| formula | theory | remark | Gibbs free energy of reaction at 200 °C and 1 bar partial pressure of each gas [eV] |
|---|---|---|---|
| the reaction RuH2(PF3)4(g) → Ru(s) + 4 PF3(g) + H2(g) | r²SCAN+rVV10//rev-vdW-DF2 | this method missed its lab check, putting depositions too far uphill | -0.01 |